DFT results

The (11-20) surface of Al2B2P3Sb (R3m) (3.7 Å film) was studied in hybrid DFT (HSE06), where its ionization potential equals 5.38 eV.